Simulation summary

Formula & Space group & Case & Functional & Remark & Density of states within about 0.2 eV of the Fermi energy [states/eV per atom] \\
\hline
tetragonal AgTi$_2$ & I4/mmm & constrained to the Zr$_2$Ag lattice & DFT-PBE & doubtful & 0.741 \\